Calculated properties

We ran PBEsol on tetragonal Zr$_4$W (space group I4/m) and found that its formation energy per atom is 0.0 eV per atom.